DFT results

BaAl2 in I41/amd, #141 by r2SCAN → density 3.46 g/cc, ΔE vs. competing phases 92 meV/atom, energy of cohesion 3.28 eV atom⁻¹, total DOS at the Fermi energy 0.52 per eV per atom
KCuTe in P63/mmc by r2SCAN → density 4.43 g/cc, energy of cohesion 3.04 eV atom⁻¹
TaOsAs in Pnma, #62 by r2SCAN → density 16.02 g/cc, ΔE vs. competing phases 256 meV/atom, energy of cohesion 6.48 eV atom⁻¹, total DOS at the Fermi energy 0.25 per eV per atom
Fe9Ge3O16 in Pm, #6 by r2SCAN → density 5.54 g/cc, ΔE vs. competing phases 34 meV/atom, energy of cohesion 5.12 eV atom⁻¹, total DOS at the Fermi energy 0.13 per eV per atom
MgFeF6 in I4/mmm by r2SCAN+U → density 2.91 g/cc
Ba2MnO2(CO3) in Pc, #7 by r2SCAN → density 5.24 g/cc, ΔE vs. competing phases 82 meV/atom, energy of cohesion 5.62 eV atom⁻¹
LaBi2I5 in P21/m, #11 by r2SCAN+rVV10 → density 6.09 g/cc, ΔE vs. competing phases 25 meV/atom, energy of cohesion 3.11 eV atom⁻¹
Cs2NaMnCl6 in P4/mmm, #123 by r2SCAN+U+rVV10 → density 3.38 g/cc
Zr5Si3B in P63/mcm, #193 by PBE → density 5.80 g/cc, ΔE vs. competing phases 78 meV/atom, energy of cohesion 6.49 eV atom⁻¹, total DOS at the Fermi energy 0.67 per eV per atom
NaCu3Te2 in R-3m, #166 by r2SCAN+D3 → density 6.51 g/cc, ΔE vs. competing phases 52 meV/atom
Na4LiTe3 in I4/mcm, #140 by r2SCAN+rVV10 → density 3.82 g/cc, ΔE vs. competing phases 17 meV/atom, energy of cohesion 2.75 eV atom⁻¹, total DOS at the Fermi energy 0.18 per eV per atom
NbOsSi in P-62m, #189 by PBE → density 11.44 g/cc, energy of cohesion 7.20 eV atom⁻¹, total DOS at the Fermi energy 0.84 per eV per atom